First-principles data

Formula; Space group; System; Functional; Remark; Cell volume per atom [Å^3/atom]
Y₅N; #166; -; optPBE-vdW; -; 26.6
RbReO4; I41/a; +1% biaxial strain in the (100) plane; DFT-PBEsol; -; 18.9
Pb₂GeO₄; #139; external pressure of 16 GPa; hybrid DFT (HSE06); -; 12.3
Ga4As3N; Pm-3m; -; DFT (LDA); -; 16.4
Al₄Co₄TaTi₃; #25; (001) biaxial strain, ε = +0.5%; EAM (force field); doubtful: it relaxed to a cell whose proportions differ from the given one's by over 8%; 15.0
MgPb₄Se₂Te₃; #107; -; r2SCAN+rVV10; -; 30.7
Zn₃MgCa₃; #44; -; WC; -; 24.5
CrMo₆V; #65; -; hybrid DFT (HSE06); -; 14.6
NiFe₇; #47; (100) biaxial strain, ε = +2%; PET-OMat-S (machine-learned potential); -; 11.7
Au₂N₂C₂SO; #6; -; rev-vdW-DF2; -; 17.8
La6In2AlGe; F222; -; r2SCAN+SOC; -; 30.5
PtIrCoTi; #93; -; DFT-PBEsol; -; 13.9
W₂TaHfC₄; #12; (001) biaxial strain, ε = +1.6%; PET-OMat-S (machine-learned potential); -; 11.4
Ag₄SiGeS₆; #8; external pressure of 8 GPa; PET-OMAD-S (machine-learned potential); -; 18.2
SnTiVN4; Cmc21; -; DFT-PBEsol; -; 10.1
IrCoV₂Si₂; #115; under uniaxial strain of -2% in the [110] direction; PET-MAD-S 1.6 (machine-learned potential); -; 14.3